crystal	symmetry	theory	volume, as a learned potential alone relaxes it [Å³ per atom]	formation energy, as a learned potential alone relaxes it [eV per atom]	energy above rivals, as a learned potential alone relaxes it [meV per atom]
Na2AuBO4	C2/c	a learned potential, which relaxed it where DFT didn't	16.34	-1.583	125
CoBeB	Fdd2, #43	a learned potential, which relaxed it where DFT didn't	7.49	-0.190	95
YO2H	Pca21, #29	a learned potential, which relaxed it where DFT didn't	10.60	-2.948	18
MnAsF8	C2, #5	a learned potential, which relaxed it where DFT didn't	12.00	-2.335	70
Fe2AsO5	I41/amd	the learned potential PET-OMATPES, at its own relaxed structure and not DFT's	12.13	-1.433	8
MoNiAs	P-62m	the learned potential PET-OMATPES, at its own relaxed structure and not DFT's	13.32	-0.192	43
CuScTeSe3	P21, #4	the learned potential PET-MAD, at its own relaxed structure and not DFT's	23.70	-0.704	189
Ba2SrV2O8	P-1, #2	a learned potential, which relaxed it where DFT didn't	14.97	-3.096	3